With DFT-HSE06, we obtain for ordered KAgCdSe1.5S0.5 [P1, no. 1] (remark: doubtful: it includes the strain energy of another functional's geometry) a ΔH_mix relative to KAgCdSe2 (P2/c) and KAgCdS2 (P2/c) of 1.045 meV atom⁻¹.